compound, symmetry, case, method, remark, result
calcium pyroborate, #14, "(10-3) face, O (out of CaBO4) termination above CaBO3 (out of CaBO4) and CaBO", r2SCAN, -, surface formation energy 0.6 J/m²
NdEr3S6, P21/m, "F on S's site, site 2e at 0.48 0.25 0.11", HSE06, further charges may be stable; 4f levels left out, charge-state transition level (0/+) referenced to the VBM 1.76 eV; charge-state transition level (0/+) under the CBM 0.04 eV
GdBiSn2O7, Fd-3m, random alloy, HSE06, "The cell didn't keep the structure that is given, since the atoms of one kind of site moved 0.21 Å together, so its values are those of a distorted form", calculated band-gap energy 4.5 eV
CsVO2(SeO3), #4, "(100) face, Cs termination above O, O, half a layer of O, V and Se, from the bulk band edges", HSE06, -, ionization potential 7.5 eV
rutile germanium dioxide, -, oxygen vacancy (V_O), r²SCAN with HSE06 band edges, further charges may be stable, charge-state transition level (0/2+) referenced to the VBM 2.46 eV; charge-state transition level (0/2+) under the CBM 1.27 eV
bixbyite In2O3, Ia-3, Al on In's site next to Zn on In's site, PBE0, the host may rearrange around Al_In–Zn_In(+1); the host may rearrange around Zn_In(+1), pairing energy (> 0 is attractive) for Al_In× + Zn_In• → (Al_In-Zn_In)• 0.34 eV
KCuZrS3, #63, "sulfur vacancy (V_S), on the 8f position with (x, y, z) = (0, 0.38, 0.55)", r²SCAN with HSE06 band edges, -, no. of unpaired electrons for defect charge +2 0.00; no. of unpaired electrons for defect charge +1 1; no. of unpaired electrons for defect charge 0 0.00
W3Mo, #10, "(001) face, Mo termination above W and, on the other side, W termination above W and W", r2SCAN, -, surface energy γ̄ (mean of top and bottom surfaces) 3.48 J/m²; average tensile surface stress (τ11 + τ22)/2 3.4 N/m
m-hafnium oxide, -, calcium replacing hafnium complexed with magnesium replacing hafnium (Ca_Hf–Mg_Hf), PBE0, the host may rearrange around Ca_Hf–Mg_Hf(0); the host may rearrange around Ca_Hf–Mg_Hf(-2), charge-state transition level (2−/0) referenced to the VBM 1.73 eV
Ag2P2O7, C2/m, "(11-1) surface, ending in O over O, from the bulk band edges", HSE06, -, ionization potential 8.5 eV
monoclinic ZrO2, P21/c, Al on Zr's site next to Ca on Zr's site, PBE0, the host may rearrange around Al_Zr–Ca_Zr(0); the host may rearrange around Ca_Zr(0), pairing energy (> 0 is attractive) for Al_Zr× + Ca_Zr× → (Al_Zr-Ca_Zr)× 1.24 eV
Bi2WO4(TeO3)2, C2/c, Co on Te's site, r²SCAN+rVV10 with HSE06 band edges, further charges may be stable, "zero-phonon line (ZPL) for hole capture at q = -2 2.12 eV; lattice reorganization energy λ (h⁺ capture, initial q = -2) 0.79 eV; average vibrational quantum for hole capture by a center of charge -2 61 meV; Huang–Rhys factor (lower bound) for hole capture in the -2 charge state 13.0; classical barrier height Eb for nonradiative h⁺ capture at q = -2 0.55 eV; luminescence band maximum for radiative capture of a hole by the defect with charge -2 1.33 eV"
YCu7O12, #204, "(211) face, O termination above O, from the bulk band edges", r2SCAN, -, ionization potential 5.8 eV
WMoO6, #38, "(010) face, half a layer of O termination above WMoO2, from the bulk band edges", r2SCAN, -, conduction band minimum below the vacuum level 6.2 eV
Cd2Ge2As3P, #5, "(100) face, half a layer of As termination above CdGe", r²SCAN+rVV10, -, mean of the two principal surface stresses (tension positive) 1.3 N/m
Au4In, #12, "(20-1) face, half a layer of In termination above Au", r2SCAN, -, mean of the two principal surface stresses (tension positive) 1.1 N/m